DFT results

crystal  symmetry  method  result
AgCu3Co4O12  Im-3  r²SCAN+U  reflectance (450 nm) 40 %; reflectance (550 nm) 36 %; reflectance (633 nm) 31 %; reflectance (650 nm) 31 %
MgZn2-type Na2Ba  -  r2SCAN  permittivity at 633 nm (ε1) -8.8; permittivity at 633 nm (ε2) 4.4
Ba2TeO5  No. 15  r2SCAN  formation energy -2.26 eV/atom
C30H32N2O2S2Si2  No. 2  r²SCAN+rVV10  field gradient Vzz (N) -8.15 ×10²¹ V/m²; field gradient's asymmetry (N) 0.02; quadrupole coupling size (N) 4.03 MHz; highest NQR line (N) 3.04 MHz; field gradient Vzz (Si) 3.44 ×10²¹ V/m²; field gradient's asymmetry (Si) 0.05
C13H12Cl2N4OPb  P-1  r²SCAN+rVV10  bulk over shear modulus 2.54; longitudinal sound speed 3.51 km/s; transverse sound speed 1.78 km/s; mean sound speed 2.00 km/s; Debye temperature 269 K; minimum lattice thermal conductivity 0.81 W/(m K)
LaBiSb  No. 63  r²SCAN+rVV10  wavelength (dip in reflectance) 670 nm; reflectance (dip in reflectance) 48 %
NaGa(SO4)2  No. 12  r2SCAN  formation energy -1.74 eV/atom
La5NiZn2  No. 55  r2SCAN  nearest neighbours (La–Ni) 2.52 Å; nearest neighbours (La–Zn) 3.07 Å